Computed values

At the PET-MAD-S 1.6 (machine-learned potential) level, a 2D slab of S2 Se2 Sn1 Zr1 shows an energy of mixing from ZrSnSe4 and ZrSnS4 as such sheets of 17.30 meV/atom.